TlRuO3 in R-3, no. 148 / r2SCAN+rVV10 / size of the spin moment per ruthenium atom with spin-orbit interaction included: 1.32 Bohr magnetons
BiMg2MnO6 in R3, no. 146 / r2SCAN / size of the spin moment per manganese atom with spin-orbit interaction included: 2.41 Bohr magnetons / total spin mag. moment incl. SO coupling: 2.00 μB per formula unit
Ge2VI6 in C2/m, no. 12 / r2SCAN+U+rVV10 / size of the spin moment per vanadium atom with spin-orbit interaction included: 2.70 Bohr magnetons / total spin mag. moment incl. SO coupling: 3.00 μB per formula unit
LiMnI4 in P2/m, no. 10 / r2SCAN+U+rVV10 / size of the spin moment per manganese atom with spin-orbit interaction included: 4.40 Bohr magnetons / total spin mag. moment incl. SO coupling: 4.24 μB per formula unit
Co2NiIrAl4 in R-3m, no. 166 / r2SCAN / size of the spin moment per cobalt atom with spin-orbit interaction included: 1.17 Bohr magnetons / size of the spin moment per nickel atom with spin-orbit interaction included: 0.16 Bohr magnetons
Eu2Co(SO4)2(TeO3)2 in P-1, no. 2 / r2SCAN / size of the spin moment per europium atom with spin-orbit interaction included: 6.33 Bohr magnetons / total spin mag. moment incl. SO coupling: 12.95 μB per formula unit
CsCl-type UAs / r2SCAN / size of the spin moment per uranium atom with spin-orbit interaction included: 2.46 Bohr magnetons / size of the spin moment per arsenic atom with spin-orbit interaction included: 0.19 Bohr magnetons / total spin mag. moment incl. SO coupling: 2.89 μB per formula unit
RbHg2NpBr8 in P-1, no. 2 / r2SCAN+rVV10 / size of the spin moment per neptunium atom with spin-orbit interaction included: 3.62 Bohr magnetons / total spin mag. moment incl. SO coupling: 3.88 μB per formula unit
Bi2NiF8 in C2/m, no. 12 / r2SCAN+U+rVV10 / size of the spin moment per nickel atom with spin-orbit interaction included: 1.75 Bohr magnetons
CrTeI in Pmmn, no. 59 / r2SCAN+rVV10 / size of the spin moment per chromium atom with spin-orbit interaction included: 3.19 Bohr magnetons / size of the spin moment per tellurium atom with spin-orbit interaction included: 0.22 Bohr magnetons / total spin mag. moment incl. SO coupling: 3.05 μB per formula unit
Bi2NiCoO6 in P2_1/c, no. 14 / r2SCAN / size of the spin moment per nickel atom with spin-orbit interaction included: 1.52 Bohr magnetons / total spin mag. moment incl. SO coupling: 1.29 μB per formula unit
PuSbI6 in C2, no. 5 / r2SCAN+rVV10 / size of the spin moment per plutonium atom with spin-orbit interaction included: 4.76 Bohr magnetons / total spin mag. moment incl. SO coupling: 4.87 μB per formula unit
NiIr2F9 in P321, no. 150 / r2SCAN / size of the spin moment per nickel atom with spin-orbit interaction included: 1.71 Bohr magnetons / size of the spin moment per iridium atom with spin-orbit interaction included: 0.01 Bohr magnetons / total spin mag. moment incl. SO coupling: 1.98 μB per formula unit
AgAu2F8 in P-1, no. 2 / r2SCAN+rVV10 / size of the spin moment per silver atom with spin-orbit interaction included: 0.52 Bohr magnetons
HgNpCl5 in P-1, no. 2 / r2SCAN+rVV10 / size of the spin moment per neptunium atom with spin-orbit interaction included: 2.69 Bohr magnetons / total spin mag. moment incl. SO coupling: 2.87 μB per formula unit
MnIBr4 in C2/c, no. 15 / r2SCAN+U+rVV10 / size of the spin moment per manganese atom with spin-orbit interaction included: 4.33 Bohr magnetons / size of the spin moment per iodine atom with spin-orbit interaction included: 0.15 Bohr magnetons / total spin mag. moment incl. SO coupling: 4.11 μB per formula unit